Computed values

Compound, Theory, Remark, Result
ruthenium (0001) face carrying 25% of a monolayer of O, r²SCAN+rVV10, the slab's magnetism may be an artefact; the added element's arrangement is assumed, "d-band center εd (top-layer Ru, vs. EF) -1.76 eV"
Ta(110) with 25% of its top-layer atoms replaced by Ru, r²SCAN+rVV10, the added element's arrangement is assumed, "d-band center εd (top-layer Ru, vs. EF) -1.13 eV; d-band center εd (top-layer Ta, vs. EF) 1.08 eV"
pseudomorphic Ru_2ML/Cu(111) surface, PBEsol, the added element's arrangement is assumed, "d-band center εd (top-layer Ru, vs. EF) -1.83 eV"